Calculated properties

## h-BN (P6₃/mmc), Al_B–O_N, at the measured lattice, charge 0, spin 1/2, about Cs symmetry, nucleus: B with 3 N at 1.44 to 1.45 Å, 2.56 Å from the atom with the most spin, mean of 2 alike
r²SCAN on HSE06 geometries results
remark: in a test radical the isotropic part was over 25% off the all-electron value
isotropic ¹¹B hyperfine coupling a: 0.24 MHz
axial ¹¹B hyperfine coupling b (A∥ = a + 2b): -1.22 MHz